Simulation summary

L10 NiFe (P4/mmm), (110) surface, 3.6 Å film | PBE | mean nearest-neighbor separation 2.431 Å | distance between the top and bottom atomic planes of the slab 1.718 Å | shortest nearest-neighbor distance 2.413 Å
Hg6SeTe5 (010) surface (Cm), thickness t = 6.8 Å | PBEsol | mean nearest-neighbor separation 2.728 Å | distance between the top and bottom atomic planes of the slab 4.939 Å | shortest nearest-neighbor distance 2.646 Å